First-principles data

| compound | space group | system | functional | remark | lowest q = 0 optical phonon frequency ν_opt (minus sign if imaginary) [cm^-1] |
|---|---|---|---|---|---|
| Y2ZrInN | P4/mmm | - | SevenNet-0 (machine-learned potential) | - | 54.77 |
| GaCl2I | C2/m | at 6 GPa | rVV10 | doubtful: it relaxed to a cell whose proportions differ from the given one's by over 8% | -31.78 |